HSE06 hybrid DFT gives a Ta substitutional on Zr complexed with a La substitutional on Zr (Ta_{Zr}–La_{Zr}) in monoclinic zirconia (P2_1/c) (charge-state-specific ground-state geometry) (remark: the supercell may bias an open shell's anisotropy; it may have changed its form; not checked against measurements) a change in defect formation energy at -2% biaxial strain in the (001) plane for charge state -1, with the Fermi level at the VBM of 425 meV.